[HSE] CdS in R3m, rhombohedral, (10-14) surface, S termination above Cd, from the bulk band edges: ionization potential = 6.33 eV; vs experimental value: CdS (P63mc): ionisation energy 7.21 eV
[HSE] In7GaP8 in F-43m, (100) surface, ending in half a plane of In over 4 P, from the bulk band edges: ionization potential = 5.04 eV
[r²SCAN] MoLuO4Br in P-1, triclinic, (01-1) surface, O termination above Br and Lu, from the bulk band edges: ionization potential = 7.80 eV
[HSE] Zn4CdSe4S in Imm2, orthorhombic, (100) surface, Zn4CdSe4S termination above Zn4CdSe4S, from the bulk band edges: ionization potential = 6.35 eV
[HSE] TaCaO2N in Pmc2_1, orthorhombic, (100) surface, N termination above Ta, from the bulk band edges: ionization potential = 6.08 eV
[HSE] KBaAsO4 in Pnma, (100) surface, ending in Ba (out of BaO) over O (out of BaO), K, O, 2 O, As, As, 2 O, O, K, BaO, BaO and K, from the bulk band edges: ionization potential = 5.53 eV
[HSE] Ag2GeTe3 in Cc, monoclinic, (11-1) surface, Te termination above Te and AgGe, from the bulk band edges: ionization potential = 5.12 eV
[HSE] SnZnCu2Se2S2 in Fmm2, orthorhombic, (100) surface, Cu2S2 termination above ZnSnSe2, from the bulk band edges: ionization potential = 6.03 eV